Cs2Ge2Cl3Br3 in Cm, No. 8 (at a pressure of 0.5 GPa) was studied in r²SCAN+D3(BJ), where its hole effective mass m_h* harmonically averaged over directions equals 0.075 m0.

Within r²SCAN, Na6SiWO8 in P2, No. 3 ((100)-plane biaxial strain: +1%, cell clamped out of plane) (remark: doubtful) is found to have a hole effective mass m_h* harmonically averaged over directions of 3.289 m0.

Within r²SCAN, CuAlCl4 in P2/m, No. 10 (+1.2% uniaxial strain parallel to [100]) (remark: doubtful) is found to have a hole effective mass m_h* harmonically averaged over directions of 5.032 m0.

SnGe2Si3N8 in Pm, No. 6 (at a pressure of 5 GPa) was studied in LDA, where its hole effective mass m_h* harmonically averaged over directions equals 1.437 m0.

rock salt CsF (at a pressure of 4 GPa) was studied in r²SCAN, where its hole effective mass m_h* harmonically averaged over directions equals 1.585 m0.

An atomically thin sheet of Hf2SSe3 was studied in r²SCAN+rVV10, where its hole effective mass m_h* harmonically averaged over directions equals 0.214 m0.

CaMgCd2Cl8 in P2/m, No. 10 ([010]–[100] shear strain: +3.38%) was studied in optB88-vdW (remark: doubtful), where its hole effective mass m_h* harmonically averaged over directions equals 1.364 m0.

Within PBEsol, HfZrTi2O8 in Imm2, No. 44 ((001) biaxial strain, ε = -0.8%) is found to have a hole effective mass m_h* harmonically averaged over directions of 1.964 m0, an energy relative to the unstrained structure of 1.898 meV/atom and an average in-plane stress (σ_xx + σ_yy)/2 (tensile > 0) of -3.059 GPa.

HfSiC2 in P63mc was studied in PBE+SOC, where its hole effective mass m_h* harmonically averaged over directions equals 0.421 m0.

Mg2Zn3Cd3O8 in Pm, No. 6 was studied in PBEsol, where its hole effective mass m_h* harmonically averaged over directions equals 0.387 m0.

Within GFN1-xTB (tight binding), 4H-SiC in P6_3mc, No. 186 ((0001)-plane biaxial strain: -2.4%, cell clamped out of plane) is found to have a hole effective mass m_h* harmonically averaged over directions of 1.048 m0, an energy relative to the unstrained structure of 22.27 meV/atom and an average in-plane stress (σ_xx + σ_yy)/2 (tensile > 0) of -13.85 GPa. In experiments on unstrained SiC (4H, P63mc), the hole mass is 1 m_e (300 K).

Within r²SCAN, an atomically thin sheet of Pb2SSe (biaxial in-plane strain ε = +2%) (remark: doubtful) is found to have a hole effective mass m_h* harmonically averaged over directions of 0.243 m0.